[HSE06-D3(BJ)//r2SCAN+rVV10 with a CCSD(T) cluster correction] α-cristobalite SiO2(101) with a single-silanol surface concentration of 4.9 × 10¹⁴ cm⁻², reaction O-H* + SiI4 → O-SiI3* + HI (first ligand exchange), 1.63 nm² cell (remark: not checked against measurements): pre-reaction adsorption energy (negative = energetically favorable) = -0.84 eV, E_rxn (non-interacting reactants to non-interacting products) = -0.77 eV, ΔE (separated reactants → adsorbed products, before desorption) = -1.22 eV, energy of desorption of the volatile reaction product = 0.45 eV